Computed values

monoclinic CN₇Nb₈ in C2/m / LAK (remark: doubtful: it includes the strain energy of another functional's geometry) / E_form: -1.17 eV atom⁻¹
orthorhombic Li₃NO₄ in Pnma / DFT-PBE / E_form: -1.26 eV atom⁻¹
hexagonal S₂Se₂TiW in P6̄m2 / PBE+D3(BJ) / E_form: -0.92 eV atom⁻¹
monoclinic Ag₂Al₃Cu₃ in C2/m / PET-OMat-S (machine-learned potential) / E_form: -0.07 eV atom⁻¹
rhombohedral BHf₂Ir₃Li₃ in R3m / PET-OMat-S (machine-learned potential) / E_form: -0.46 eV atom⁻¹
AuAgO8Cl2 in R3m / PBE+D3(BJ) (remark: doubtful) / E_form: 0.25 eV atom⁻¹
Ti3GeO8 in P4/mmm / MACE-MPA-0 (machine-learned potential) / E_form: -2.51 eV atom⁻¹
hexagonal BSn₂Ti₆ in P6̄2m / DFT-PBE / E_form: -0.42 eV atom⁻¹
cubic CdCl₈Li₆ in Fm3̄m / DFT-PBE / E_form: -1.70 eV atom⁻¹
trigonal As₂Mg₄O₉ in P3̄, P3̄-ordered, unlike-pair fraction 67% / DFT-PBE / E_form: -1.98 eV atom⁻¹
orthorhombic ordered Si₀.₅Ge₀.₅O₂ in Cmmm / DFT-PBEsol / E_form: -2.19 eV atom⁻¹
tetragonal CoO₄Pb₂Zn in P4/mmm / DFT-PBE (remark: doubtful: it includes the strain energy of another functional's geometry) / E_form: -0.84 eV atom⁻¹